Relaxed structures from a DFT study of C on As's site at the As core of the 90° Shockley partial in BAs (F-43m)

They can include metastable forms and reference structures, such as a clean host or a free molecule. Learned potentials proposed many of the starting structures, and made any amorphous part.

The defect in the dipole's cell (As287B288C), relaxed in r2SCAN:
576
Lattice="16.5858 -16.6472 0.0114 18.557 16.6472 -0.0169 0 0 13.5337" pbc="T T T"
As 17.327 -14.203 0.023
B 19.241 -13.493 0.023
As 13.284 -11.442 0.016
As 19.153 -11.42 0.016
B 15.237 -10.737 0.017
B 21.072 -10.699 0.01
As 9.281 -8.681 0.016
As 15.204 -8.653 0.013
As 21.043 -8.645 0.007
B 17.164 -7.964 0.012
As 17.185 -5.886 0.011
B 24.942 -5.258 0.018
B 7.258 -5.17 0.01
B 13.265 -5.174 0.008
B 19.15 -5.202 0.005
As 7.19 -3.076 0.003
As 13.347 -3.085 0.009
B 3.211 -2.429 0.024
B 15.363 -2.415 0.009
As 15.58 -0.339 0.022
B 17.566 0.349 0.003
B 0.983 0.355 0.032
As 17.798 2.422 0.008
As 29.992 2.371 0.013
As 6.492 2.492 0.006
As 12.066 2.558 0.022
B 25.825 3 0.028
B 19.788 3.113 0.004
B 31.934 3.126 0.009
B 14.003 3.178 0.008
As 25.849 5.124 0.013
As 14.078 5.23 0.008
As 19.892 5.189 0.006
B 27.838 5.841 0.004
B 16.022 5.902 0.005
B 21.875 5.869 0.008
As 16.052 7.964 0.005
As 21.907 7.957 0.007
B 12.189 8.641 0.013
B 17.994 8.658 0.002
B 23.876 8.652 0.011
As 12.177 10.677 0.028
As 17.973 10.731 0
As 23.859 10.751 0.003
B 14.096 11.373 -0.007
B 19.912 11.431 0.001
As 19.831 13.509 0
B 26.902 -2.602 0.106
As 2.985 -0.336 0.064
B 6.742 0.396 0.078
B 11.607 0.573 0.296
As 27.204 -0.606 0.404
B 9.952 0.567 0.992
As 29.481 -0.561 1.541
As 9.327 2.545 1.525
B 10.282 -5.124 1.65
As 10.307 -3.004 1.59
B 7.364 5.971 1.643
As 14.404 -14.215 1.709
B 16.333 -13.501 1.713
As 16.236 -11.427 1.708
As 22.04 -11.394 1.693
B 12.255 -10.783 1.707
B 18.173 -10.729 1.706
As 12.237 -8.67 1.699
As 18.139 -8.656 1.703
As 23.932 -8.645 1.677
B 8.291 -7.965 1.709
B 14.213 -7.967 1.706
B 20.081 -7.961 1.7
B 25.875 -7.998 1.695
As 25.871 -5.972 1.703
As 14.234 -5.871 1.706
As 20.101 -5.896 1.698
As 8.291 -5.838 1.697
B 16.218 -5.193 1.704
B 22.052 -5.22 1.693
As 22.125 -3.154 1.69
As 4.24 -3.103 1.718
As 16.311 -3.112 1.704
B 29.692 -2.586 1.694
B 24.073 -2.503 1.682
B 6.198 -2.364 1.729
B 12.392 -2.351 1.683
B 18.309 -2.43 1.692
As 18.494 -0.355 1.688
As 24.241 -0.424 1.672
B 20.496 0.332 1.661
B 33.223 0.345 1.681
B 14.7 0.365 1.726
As 14.903 2.442 1.703
As 20.751 2.401 1.687
As 3.64 2.457 1.708
B 28.869 2.978 1.702
B 16.867 3.123 1.701
B 22.789 3.056 1.685
B 5.519 3.197 1.688
B 11.178 3.313 1.681
As 28.827 5.117 1.694
As 16.967 5.197 1.698
As 22.863 5.153 1.693
As 11.201 5.319 1.688
B 24.861 5.826 1.715
B 13.142 5.936 1.697
B 18.93 5.887 1.697
As 24.878 7.95 1.702
As 13.156 7.973 1.703
As 18.966 7.965 1.696
B 15.088 8.657 1.695
B 20.925 8.658 1.697
As 15.067 10.714 1.694
As 20.908 10.744 1.695
B 16.989 11.418 1.691
B 22.863 11.455 1.696
As 16.903 13.486 1.681
B 18.819 14.199 1.687
As 18.61 16.292 1.695
B 27.803 -5.325 1.755
As 27.791 -3.298 1.796
As 12.733 -0.278 1.768
B 3.962 0.377 1.768
As 26.738 2.304 1.772
As 6.03 -0.265 1.867
B 26.194 0.272 1.935
As 9.848 -0.233 3.027
B 8.351 3.28 3.248
B 9.405 -2.297 3.29
As 32.272 -0.384 3.343
B 23.312 0.289 3.343
B 30.231 0.306 3.314
As 8.33 5.303 3.314
As 17.33 -14.203 3.405
B 19.242 -13.49 3.407
As 13.28 -11.448 3.397
As 19.151 -11.423 3.398
B 15.235 -10.742 3.398
B 21.072 -10.719 3.392
As 9.28 -8.683 3.398
As 15.204 -8.658 3.396
As 21.039 -8.662 3.39
B 11.25 -7.953 3.386
B 17.163 -7.968 3.394
B 22.971 -7.98 3.377
As 17.186 -5.89 3.393
As 22.975 -5.94 3.386
As 11.259 -5.832 3.369
B 24.918 -5.32 3.391
B 13.256 -5.158 3.398
B 19.149 -5.203 3.391
B 7.308 -5.111 3.398
As 24.93 -3.304 3.399
As 30.633 -3.21 3.406
As 13.32 -3.061 3.406
As 19.238 -3.131 3.389
As 7.296 -2.972 3.392
B 21.202 -2.451 3.386
B 3.191 -2.433 3.401
B 15.356 -2.407 3.404
As 21.359 -0.377 3.37
As 2.967 -0.339 3.415
As 15.564 -0.333 3.439
B 17.576 0.347 3.408
B 0.99 0.356 3.391
B 11.79 0.401 3.442
As 23.72 2.349 3.413
As 17.805 2.421 3.392
As 29.964 2.381 3.376
As 12.026 2.491 3.372
As 6.469 2.559 3.394
B 13.978 3.143 3.39
B 19.799 3.107 3.385
B 31.923 3.116 3.377
As 25.844 5.121 3.433
As 14.063 5.21 3.389
As 19.898 5.188 3.386
B 27.839 5.835 3.395
B 16.013 5.89 3.388
B 21.885 5.865 3.387
B 10.251 5.973 3.376
As 10.25 7.997 3.387
As 16.045 7.957 3.387
As 21.917 7.963 3.386
B 12.194 8.637 3.401
B 17.988 8.653 3.387
B 23.891 8.669 3.39
As 12.186 10.669 3.421
As 17.968 10.727 3.384
As 23.886 10.783 3.384
B 14.099 11.382 3.395
B 19.906 11.426 3.384
As 19.818 13.503 3.38
B 15.931 14.179 3.376
B 26.825 -2.602 3.506
B 25.816 3 3.475
B 6.923 0.564 3.693
As 26.512 -0.6 3.81
B 8.568 0.558 4.401
As 24.23 -0.581 4.935
As 9.19 2.526 4.928
As 10.295 -3.003 5.039
B 33.217 0.344 5.047
B 7.372 5.96 5.031
As 14.39 -14.218 5.09
B 16.325 -13.506 5.095
As 16.231 -11.431 5.092
As 22.038 -11.385 5.092
B 12.28 -10.75 5.089
B 18.169 -10.734 5.091
As 12.252 -8.653 5.079
As 18.135 -8.661 5.088
As 23.936 -8.647 5.067
B 8.289 -7.969 5.091
B 14.222 -7.958 5.086
B 20.076 -7.97 5.083
B 25.874 -7.982 5.088
As 25.872 -5.954 5.099
As 14.241 -5.869 5.083
As 20.092 -5.909 5.085
As 8.29 -5.845 5.085
B 27.808 -5.308 5.123
B 16.224 -5.193 5.086
B 22.037 -5.243 5.081
B 10.275 -5.125 5.066
As 22.094 -3.194 5.086
As 4.22 -3.121 5.085
As 16.321 -3.115 5.09
B 24.032 -2.589 5.109
B 29.652 -2.51 5.087
B 6.157 -2.368 5.082
B 18.316 -2.428 5.091
B 12.343 -2.346 5.118
As 18.507 -0.354 5.094
As 29.474 -0.415 5.055
B 20.488 0.337 5.077
B 3.843 0.373 5.121
B 14.583 0.371 5.144
As 14.888 2.441 5.09
As 20.739 2.408 5.085
As 3.636 2.463 5.089
B 16.863 3.119 5.081
B 22.76 3.075 5.092
B 28.952 3.083 5.096
B 5.523 3.217 5.091
B 11.128 3.185 5.061
As 11.173 5.248 5.068
As 16.965 5.195 5.08
As 22.853 5.166 5.088
As 28.878 5.172 5.083
B 24.848 5.85 5.101
B 13.121 5.902 5.081
B 18.93 5.883 5.078
As 13.144 7.952 5.089
As 18.965 7.961 5.077
As 24.873 7.96 5.086
B 15.083 8.639 5.08
B 20.924 8.652 5.077
As 15.069 10.696 5.079
As 20.904 10.737 5.074
B 16.989 11.416 5.076
B 22.856 11.442 5.075
As 16.909 13.489 5.074
B 18.827 14.199 5.075
As 18.625 16.293 5.061
As 27.789 -3.277 5.162
As 5.796 -0.284 5.173
As 12.502 -0.255 5.24
As 26.986 2.341 5.165
B 27.526 0.3 5.327
As 8.675 -0.264 6.406
B 9.138 -2.328 6.665
As 21.448 -0.39 6.737
As 32.348 -0.376 6.749
B 23.504 0.258 6.729
B 30.408 0.301 6.717
B 8.348 3.263 6.661
As 8.321 5.292 6.72
As 17.327 -14.202 6.79
B 19.241 -13.493 6.791
As 13.285 -11.441 6.784
As 19.154 -11.42 6.784
B 15.238 -10.736 6.785
B 21.072 -10.699 6.778
As 9.282 -8.68 6.783
As 15.205 -8.652 6.781
As 21.044 -8.644 6.777
B 11.255 -7.963 6.768
B 17.164 -7.964 6.781
B 22.98 -7.957 6.762
As 11.272 -5.853 6.75
As 17.186 -5.885 6.78
As 22.993 -5.91 6.778
B 24.944 -5.258 6.788
B 7.258 -5.17 6.776
B 13.265 -5.173 6.774
B 19.151 -5.202 6.78
As 30.612 -3.224 6.776
As 7.19 -3.077 6.769
As 13.347 -3.084 6.775
As 19.257 -3.128 6.79
B 21.248 -2.457 6.798
B 3.211 -2.428 6.791
B 15.363 -2.415 6.776
As 2.985 -0.336 6.832
As 15.58 -0.339 6.789
B 17.565 0.349 6.771
B 0.983 0.355 6.8
B 6.742 0.396 6.845
As 23.764 2.341 6.76
As 17.797 2.422 6.775
As 29.995 2.374 6.784
As 6.492 2.492 6.774
As 12.065 2.558 6.79
B 25.828 3.003 6.807
B 19.787 3.113 6.773
B 31.936 3.127 6.777
B 14.003 3.178 6.775
As 25.849 5.125 6.784
As 14.078 5.23 6.776
As 19.892 5.189 6.773
B 27.839 5.843 6.772
B 16.022 5.902 6.772
B 21.875 5.869 6.775
B 10.245 5.966 6.759
As 10.241 8.005 6.775
As 16.052 7.964 6.773
As 21.907 7.957 6.772
B 12.188 8.642 6.782
B 17.994 8.658 6.769
B 23.875 8.652 6.777
As 12.176 10.679 6.801
As 17.973 10.731 6.768
As 23.859 10.751 6.77
B 14.097 11.374 6.764
B 19.912 11.431 6.768
As 19.832 13.509 6.768
B 15.921 14.177 6.767
As 24.966 -3.218 6.875
B 26.904 -2.593 6.877
B 11.607 0.573 7.062
As 27.204 -0.596 7.181
B 9.952 0.567 7.759
As 29.476 -0.557 8.312
As 9.327 2.544 8.293
B 10.281 -5.123 8.416
As 10.306 -3.004 8.356
B 12.39 -2.351 8.449
B 20.49 0.335 8.435
B 7.366 5.981 8.412
As 14.406 -14.213 8.478
B 16.334 -13.499 8.481
As 16.237 -11.425 8.476
As 22.043 -11.388 8.461
B 12.255 -10.782 8.474
B 18.174 -10.727 8.474
As 12.237 -8.669 8.466
As 18.141 -8.655 8.471
As 23.935 -8.632 8.451
B 8.291 -7.964 8.476
B 14.212 -7.967 8.473
B 20.082 -7.957 8.469
B 25.862 -7.952 8.484
As 14.232 -5.871 8.473
As 20.102 -5.895 8.469
As 25.849 -5.902 8.513
As 8.291 -5.838 8.464
B 27.797 -5.316 8.514
B 16.215 -5.193 8.472
B 22.045 -5.217 8.474
As 22.179 -3.164 8.511
As 4.241 -3.102 8.485
As 16.303 -3.112 8.474
B 29.65 -2.585 8.484
B 6.199 -2.364 8.496
B 18.293 -2.429 8.469
As 24.264 -0.482 8.489
As 18.489 -0.355 8.457
As 12.732 -0.279 8.534
B 33.225 0.347 8.452
B 3.963 0.378 8.536
B 14.699 0.365 8.492
As 26.743 2.303 8.547
As 14.903 2.442 8.469
As 20.748 2.405 8.457
As 3.641 2.459 8.475
B 28.869 2.981 8.472
B 16.866 3.124 8.467
B 22.785 3.067 8.461
B 5.52 3.201 8.456
B 11.179 3.311 8.451
As 28.828 5.119 8.462
As 16.967 5.197 8.464
As 22.861 5.159 8.463
As 11.202 5.317 8.461
B 24.86 5.829 8.483
B 13.142 5.937 8.464
B 18.929 5.888 8.463
As 13.156 7.975 8.472
As 18.966 7.966 8.462
As 24.878 7.952 8.469
B 15.088 8.656 8.464
B 20.925 8.659 8.462
As 15.067 10.713 8.464
As 20.909 10.745 8.461
B 16.989 11.418 8.46
B 22.863 11.456 8.463
As 16.908 13.487 8.455
B 18.822 14.2 8.458
As 18.612 16.293 8.465
As 27.724 -3.296 8.6
As 6.031 -0.264 8.634
B 26.195 0.272 8.72
B 24.207 -2.644 8.764
As 9.848 -0.234 9.794
B 8.352 3.283 10.015
B 22.996 -7.932 10.144
As 11.258 -5.832 10.136
B 9.406 -2.297 10.057
As 21.359 -0.38 10.135
As 32.269 -0.383 10.11
B 23.31 0.296 10.106
B 30.227 0.309 10.08
As 29.964 2.382 10.143
As 12.028 2.487 10.139
B 31.924 3.117 10.145
As 8.33 5.307 10.081
B 10.249 5.982 10.143
As 19.823 13.503 10.147
B 15.922 14.18 10.143
As 17.333 -14.199 10.172
B 19.246 -13.484 10.174
As 13.28 -11.448 10.164
As 19.157 -11.413 10.165
B 15.235 -10.742 10.165
B 21.081 -10.701 10.159
As 9.279 -8.683 10.165
As 15.204 -8.658 10.163
As 21.056 -8.636 10.157
B 11.249 -7.953 10.153
B 17.162 -7.968 10.161
As 17.184 -5.89 10.16
As 23.021 -5.872 10.155
B 13.254 -5.158 10.165
B 19.143 -5.203 10.158
B 7.309 -5.11 10.165
B 24.915 -4.969 10.164
C 24.934 -3.284 10.176
As 30.619 -3.209 10.172
As 13.315 -3.061 10.173
As 19.231 -3.131 10.156
As 7.297 -2.972 10.159
B 21.19 -2.459 10.153
B 3.195 -2.432 10.168
B 15.347 -2.407 10.171
As 2.969 -0.338 10.182
As 15.56 -0.333 10.206
B 0.993 0.359 10.159
B 11.791 0.398 10.209
B 17.571 0.35 10.175
As 17.802 2.423 10.159
As 23.717 2.351 10.178
As 6.47 2.561 10.161
B 25.812 3.001 10.241
B 13.978 3.143 10.157
B 19.794 3.111 10.151
As 25.843 5.122 10.2
As 14.064 5.21 10.155
As 19.897 5.191 10.153
B 27.838 5.836 10.162
B 16.014 5.89 10.155
B 21.882 5.873 10.153
As 10.244 8.01 10.154
As 16.047 7.956 10.154
As 21.916 7.967 10.152
B 12.192 8.643 10.167
B 17.989 8.653 10.154
B 23.891 8.671 10.157
As 12.177 10.676 10.186
As 17.969 10.727 10.151
As 23.886 10.784 10.151
B 14.093 11.383 10.161
B 19.907 11.426 10.151
B 26.501 -2.733 10.27
B 6.923 0.565 10.46
As 26.468 -0.65 10.575
B 8.569 0.558 11.167
B 24.155 -2.71 11.559
As 24.231 -0.634 11.648
As 9.19 2.526 11.693
As 12.251 -8.654 11.846
As 23.939 -8.635 11.828
B 20.076 -7.967 11.848
B 25.861 -7.939 11.834
As 20.092 -5.909 11.848
As 25.85 -5.889 11.827
B 22.029 -5.242 11.836
B 10.275 -5.125 11.833
As 22.148 -3.204 11.801
As 10.294 -3.003 11.807
B 29.603 -2.511 11.825
B 6.158 -2.367 11.849
B 18.301 -2.428 11.848
As 29.459 -0.419 11.812
B 20.482 0.34 11.834
B 33.216 0.345 11.812
As 20.736 2.411 11.848
B 16.862 3.12 11.849
B 22.754 3.088 11.847
B 11.129 3.183 11.825
As 11.174 5.245 11.828
As 16.965 5.196 11.847
As 28.875 5.168 11.849
B 13.121 5.903 11.847
B 18.93 5.884 11.845
B 7.373 5.968 11.796
As 18.965 7.962 11.844
B 15.083 8.638 11.845
B 20.924 8.653 11.845
As 15.067 10.695 11.843
As 20.905 10.738 11.842
B 16.988 11.416 11.841
B 22.856 11.443 11.842
As 16.911 13.49 11.835
B 18.828 14.2 11.839
As 18.625 16.294 11.827
As 14.391 -14.217 11.856
B 16.326 -13.505 11.862
As 16.232 -11.43 11.858
As 22.04 -11.38 11.857
B 12.278 -10.752 11.855
B 18.17 -10.732 11.857
As 18.136 -8.661 11.853
B 8.289 -7.968 11.858
B 14.22 -7.959 11.852
As 14.239 -5.87 11.85
As 8.29 -5.844 11.853
B 27.801 -5.306 11.896
B 16.221 -5.193 11.852
As 27.72 -3.283 11.888
As 4.221 -3.12 11.852
As 16.313 -3.115 11.854
B 12.342 -2.346 11.887
As 18.502 -0.353 11.857
As 5.797 -0.284 11.939
B 3.844 0.374 11.888
B 14.582 0.371 11.911
As 26.982 2.326 11.922
As 14.888 2.441 11.857
As 3.637 2.465 11.856
B 28.947 3.078 11.86
B 5.524 3.22 11.857
As 22.851 5.173 11.851
B 24.847 5.853 11.867
As 13.144 7.954 11.853
As 24.873 7.962 11.853
As 12.502 -0.256 12.008
B 27.506 0.275 12.076
As 8.675 -0.263 13.172
B 9.138 -2.327 13.432
B 23.497 0.262 13.438
B 8.348 3.262 13.426
B 11.255 -7.963 13.535
B 22.98 -7.958 13.525
As 11.272 -5.854 13.518
As 22.992 -5.911 13.531
As 24.963 -3.215 13.49
As 30.606 -3.225 13.511
As 19.257 -3.129 13.528
B 21.248 -2.457 13.505
As 21.446 -0.388 13.487
As 32.344 -0.377 13.51
B 30.401 0.298 13.475
As 23.761 2.344 13.498
As 8.321 5.292 13.481
B 10.246 5.965 13.511
As 10.242 8.003 13.513
B 15.916 14.177 13.516
